First-principles data

Q: What does r2SCAN meta-GGA give for In₂Sn₇ [P3̄1m]?
A: The DOS near EF (about ±0.2 eV) is 0.432 states/eV per atom.

Task: estimate the DFT (PBEsol) result for WRu3CoSi5 [P4mm].
Answer: bulk modulus 258 GPa

Q: What does PET-OMAD-S (machine-learned potential) give for Si on the P site (4-fold site) in Sr₃Ag₂Zn₂P₄ [P3̄m1] (1 in 16)?
A: The substitution energy is 1.6 eV.

Q: What does HSE06 hybrid DFT give for In on the Sn site in Cu₂ZnSnSSe₃ [P1] (1 in 4)?
A: The calculated energy separation between the highest filled and lowest empty states is 0.000 eV.

Task: estimate the HISS result for the (110) face of LaTaN₂O [Pmc2₁] (9.9 Å film).
Answer: CBM depth below vacuum 3.2 eV

Q: What does r²SCAN+SOC give for a neutral In vacancy (next to 12 Cu, 3 In and 1 Mg) in MgCu8In3 [P3m1] (36-atom cell)?
A: The DOS near EF (about ±0.4 eV) is 0.311 states/eV per atom.

Task: estimate the DFT (PBEsol) result for the (001) face of HfZr₄C₄ [I4/m] (9.3 Å film).
Answer: specific surface energy 1.8 J/m2

Task: estimate the DFT (PBEsol) result for the (100) face of Au₈Ga₃Sn₂ [C2/m] (20.0 Å film).
Answer: DOS near EF (about ±0.2 eV) 0.367 states/eV per atom

Q: What does HSE06 hybrid DFT give for a neutral Ge vacancy (4-fold site) in MgLa₂Ni₄Ge₃ [P4̄m2] (30-atom cell, from the pure elements) (remark: doubtful: it includes the strain energy of another functional's geometry)?
A: The defect formation enthalpy ΔHf is 3.1 eV.

Task: estimate the DFT (PBEsol) result for a (100) film of SrMgAg5 (about 7 Å thick) (remark: doubtful).
Answer: DOS near EF (about ±0.2 eV) 0.362 states/eV per atom

Q: What does DFT (PBEsol) give for ZrTi₂Ni₉ [R3̄m]?
A: The DOS near EF (about ±0.4 eV) is 0.324 states/eV per atom.

Q: What does r2SCAN meta-GGA give for neutral Pd on the Sc site in ScPd₄CuGa₂ [P4/mmm] (32-atom cell)?
A: The DOS near EF (about ±0.4 eV) is 0.442 states/eV per atom.

Task: estimate the r2SCAN meta-GGA result for the (101) face of Sc₅IrNi₄ [P4/mmm] (9.2 Å film).
Answer: DOS near EF (about ±0.2 eV) 0.686 states/eV per atom

Task: estimate the r²SCAN+D3(BJ) result for a two-dimensional crystal of HfZr₂Se₃Te₃ [Cm] (1 layer).
Answer: DOS near EF (about ±0.2 eV) 0.166 states/eV per atom

Task: estimate the PBEsol+D3(BJ) result for Al on the Pb site in orthorhombic CsPbCl₃ [Pnma] (25% Al) (remark: doubtful).
Answer: net spin magnetization integrated over the cell 0.333 μB and max. atomic spin moment ms 0.054 μB

Task: estimate the MACE-MPA-0 (machine-learned potential) result for Cs₄Cu₂SbBi [Amm2].
Answer: VRH shear modulus G 4.57 GPa, Young's modulus (Voigt–Reuss–Hill average) 12.24 GPa and polycrystalline Poisson's ratio ν (Hill average) 0.339

Q: What does r²SCAN+SOC give for PuRu2Si2 [I4/mmm]?
A: The DOS near EF (about ±0.2 eV) is 0.847 states/eV per atom, the max. atomic spin moment ms is 4.861 μB and the max. abs. orbital moment on a single atom is 1.644 μB.

Task: estimate the r2SCAN meta-GGA result for SrCo2Ga2 [I4/mmm].
Answer: E_f -0.1 eV/atom

Task: estimate the BLYP result for the (112̄0) face of HfTiNbN₃ [P3m1] (4.6 Å film).
Answer: electron work function 2.9 eV

Q: What does r²SCAN+D3(BJ)-ATM give for Al on the B site in T2-phase Ta₅B₂Ge (25% Al)?
A: The DOS near EF (about ±0.4 eV) is 0.356 states/eV per atom.

Task: estimate the r²SCAN+rVV10 result for Ag on the Ir site in ScHfIr₂ [P4/mmm] (1 in 16).
Answer: DOS near EF (about ±0.4 eV) 0.539 states/eV per atom

Q: What does DFT (PBEsol) give for ScIrGa [Pnma]?
A: The DOS near EF (about ±0.4 eV) is 0.524 states/eV per atom.

Task: estimate the r2SCAN meta-GGA result for the (100) face of TaFePt₂ [I4/mmm] (3.8 Å film) (remark: doubtful).
Answer: electron spin polarization in an energy window around EF -11.78 %

Task: estimate the DFT (PBEsol) result for the (100) face of CoGa₃ [P4₂/mnm] (12.4 Å film).
Answer: electron work function 4.5 eV

Q: What does DFT (PBEsol) give for IrNi8 [I4/mmm]?
A: The DOS near EF (about ±0.4 eV) is 1.467 states/eV per atom, the electron spin polarization in an energy window around EF is -46.22 % and the max. atomic spin moment ms is 0.731 μB.

Q: What does r2SCAN meta-GGA give for Cu on the Ni site in V₂NiSi₂ [C2/m] (1 in 6)?
A: The DOS near EF (about ±0.4 eV) is 0.598 states/eV per atom.

Q: What does r2SCAN meta-GGA give for Mn₂PdPtTe₈ [C2/m] (remark: doubtful: it includes the strain energy of another functional's geometry)?
A: The E_f is -0.3 eV/atom.

Task: estimate the PET-OMAD-S (machine-learned potential) result for neutral N at an interstitial site in Sc₃Zn₂Ga [P3̄m1] (36-atom cell, from the pure elements).
Answer: defect formation enthalpy ΔHf -2.0 eV

Task: estimate the TM result for the (100) face of LaAuZn₂Ge [I4mm] (4.2 Å film).
Answer: electron work function 4.0 eV

Task: estimate the PET-OMat-S+D3(BJ) (machine-learned potential) result for RbTlCdSe₂ [C2/m].
Answer: bulk modulus 17 GPa

Task: estimate the r2SCAN meta-GGA result for neutral interstitial Ca in Ca₂Au₃InGa₄ [P4̄m2] (30-atom cell, from the pure elements) (remark: doubtful).
Answer: defect formation enthalpy ΔHf 1.4 eV

Task: estimate the HSEsol result for the (100) surface of Al2BP2As [I-4m2] (5.5 Å film) (remark: doubtful).
Answer: electron work function 5.4 eV